DFT results

We ran HSE on K2Fe(SeO4)2·2H2O (space group P-1) and found that its max. abs. magnetic moment per Fe atom (within atomic spheres) is 3.50 μ_B.

We ran HSE on OsRb₃O₅ (space group No. 63) and found that its max. abs. magnetic moment per Os atom (within atomic spheres) is 0.36 μ_B and its max. abs. magnetic moment per O atom (within atomic spheres) is 0.12 μ_B.

When C₂₀H₁₄CuN₁₀O₁₄S₄ (space group No. 2) is calculated with HSE, the max. abs. magnetic moment per Cu atom (within atomic spheres) is 0.75 μ_B.

When Mn7F16 (space group R-3) is calculated with HSE, the max. abs. magnetic moment per Mn atom (within atomic spheres) is 4.18 μ_B.

When CrNdTeO₆ (space group No. 163) is calculated with HSE (remark: 4f moments left out), the max. abs. magnetic moment per Cr atom (within atomic spheres) is 2.45 μ_B.

We ran HSE on Mo₃CsO₈ (space group No. 164) and found that its max. abs. magnetic moment per Mo atom (within atomic spheres) is 1.60 μ_B.

We ran HSE on AgTlRbF₆ (space group No. 5) and found that its max. abs. magnetic moment per Ag atom (within atomic spheres) is 0.63 μ_B.

When Na2CoU2(C2O4)6·4H2O (space group P-1) is calculated with HSE, the max. abs. magnetic moment per Co atom (within atomic spheres) is 2.66 μ_B and the max. abs. magnetic moment per U atom (within atomic spheres) is 1.75 μ_B.

When TlAg2PdBr8 (space group P2/m) is calculated with HSE, the max. abs. magnetic moment per Pd atom (within atomic spheres) is 0.55 μ_B.

When PaInMn₂O₆ (space group No. 146) is calculated with HSE, the max. abs. magnetic moment per Mn atom (within atomic spheres) is 4.17 μ_B.

We ran HSE on TiLiO₂ (space group No. 2) and found that its max. abs. magnetic moment per Ti atom (within atomic spheres) is 0.70 μ_B.

When Ni₂CuS₄ (space group No. 65) is calculated with HSE, the max. abs. magnetic moment per Ni atom (within atomic spheres) is 0.83 μ_B.